Calculated properties

oxygen vacancy with incorporated hydrogen near the interface between amorphous HfO₂ and the amorphous Al₂O₃ beneath it, 1.9 Å into the a-Al₂O₃ from interface 1 by DFT-HSE06 (remark: one site in one model; not checked against measurements) -> binding energy (positive if bound) relative to interstitial H 4.6 Å into the amorphous Al2O3 (Fermi level at the CBM of amorphous HfO2) -1.31 eV